Computed values

At the rev-vdW-DF2 level, the SnSe$_2$/In$_2$Te$_3$ heterobilayer with polar α-In$_2$Se$_3$-type In$_2$Te$_3$ (cells: 2×2 on √3×√3, twist: 30°, polar layer: strained to match, dipole away from SnSe$_2$, sixfold side at the interface) (remark: not checked against measurements) shows a ΔE$_C$ (SnSe$_2$ − polar layer) of -0.114 eV and an energy of the SnSe$_2$ conduction band bottom minus the vacuum energy under the polar layer of -4.559 eV.
According to HSE06 on r2SCAN+rVV10 geometries, monolayer PtS2 on a polar monolayer of CuBiP2S6 (√3×√3 on 1×1 cells, rotated by 30°, the polar layer strained to fit, the polar layer's dipole towards PtS2, which lies on its side with the Cu) (remark: not checked against measurements) has a ΔE$_C$ (PtS$_2$ − polar layer) of -0.928 eV and an energy of the PtS$_2$ conduction band bottom minus the vacuum energy under the polar layer of -4.574 eV.